Computed values

Formula; Space group; Case; Method; Result
Ge4SeS3; P-1; (1-12) facet, terminated by SeS over 2 S, from the bulk band edges; r2SCAN+rVV10; ionization energy 5.38 eV
cubic SnO2; Pa-3; substitutional gallium on the tin site (Ga_{Sn}); r2SCAN with HSE06 band edges; "zero phonon line (electron capture at charge 0) 1.57 eV; relaxation energy (electron capture at charge 0) 1.02 eV; mean phonon energy (electron capture at charge 0) 51 meV; lower bound on the Huang Rhys factor (electron capture at charge 0) 20.1; classical barrier to nonradiative capture (electron capture at charge 0) 0.08 eV"
Zr2ON2; P1; substitutional carbon on the nitrogen site (C_{N}), site at 0.98 1.0 0.74, multiplicity 1, Wyckoff letter a; r2SCAN with HSE06 band edges; emission width at 300 K (electron capture at charge 0) 0.47 eV
YZnSn; P63/mmc; neutral Zn vacancy, Zn-rich; DFT (r2SCAN); unrelaxed formation energy 1.07 eV